dehydrated a-SiO₂ (1.4 free OH nm⁻², strained and exposed Si), reaction Si3H8 → SiH(SiH3)2* + H* (opening one of the surface's Si-O bonds), 1.45 nm² cell, gas at 10 Pa by transition-state theory on rev-vdW-DF2//r²SCAN+rVV10 (remark: this method missed its lab check on sticking probabilities; one patch of a glass that a learned potential made; the product can fall back, so it assumes a further step that takes 1 s; the slab has a lower form) -> log10 of the net turnover frequency in s⁻¹ at 150 °C, neglecting competing reactions -1.8, log10 of the net turnover frequency in s⁻¹ at 250 °C, neglecting competing reactions -1.7, log10 of the net turnover frequency in s⁻¹ at 350 °C, neglecting competing reactions -2.0, log10 of the net turnover frequency in s⁻¹ at 450 °C, neglecting competing reactions -3.3
surface reaction CH₂NH₂_ads → CHNH₂_ads + H_ads on NiSi(111), Ni/Si termination by r²SCAN+rVV10//rev-vdW-DF2 (remark: not checked against measurements) -> reaction energy with each species adsorbed separately -0.30 eV